First-principles data

| Formula | Space group | Theory | Result |
|---|---|---|---|
| KSe₈ | I4̄m2 | HSE06 | average volume per atom 36.3 Å3/atom |
| Pt₂ZrSe₃Te₃ | P3m1 | BEEF-vdW | formation energy per atom -0.50 eV per atom |